crystal & symmetry & system & theory & remark & result \\
\hline
hafnium titanium tin sulfide (HfTiSnS₆) & Cm & - & PET-OMat-S+D3(BJ) (machine-learned potential) & - & lowest optical phonon at the zone centre (negative if imaginary) -42.47 cm⁻¹ \\
Nb8Ge & Fmmm & (010) surface, 9.7 Å film & HISS & - & work function 4.1 eV \\
intermetallic Ca₆AuAg & I4/mmm & V_Ca (q = 0) (13-fold site), 32-atom host supercell, chemical potentials taken from the elemental phases & HSE06 & doubtful: it includes the strain energy of another functional's geometry & formation energy 1.2 eV \\
titanium indium nitride (Ti₂InN) & R3̄m & Al_In, 1-in-7 replacement & LDA & doubtful: it includes the strain energy of another functional's geometry & substitution energy -0.1 eV \\